Simulation summary

When C on O's site in Si2ON2 in Cmc21 (in the growth that favours it most) is calculated with r2SCAN with HSE06 band edges, the E_form (EF at midgap) is 3.83 eV.

We ran r2SCAN with HSE06 band edges on Zr on Y's site in Ba2Y2O5 in C2/m (in the growth that favours it most) and found that its E_form (EF at midgap) is -0.47 eV.

We ran r2SCAN with HSE06 band edges on a Se dopant on a P site in Au3SnP7 in P21/m (Wyckoff position 4f (0.28, 0.09, 0.2), growth conditions most favorable for the defect) and found that its E_form (EF at midgap) is 1.50 eV.

When O vacancy in Ge3O4 in P42/mbc (site 8g at 0.33 0.83 0.25, in the growth that favours it most) is calculated with r2SCAN with HSE06 band edges (remark: further charges may be stable), the E_form (EF at midgap) is 1.75 eV.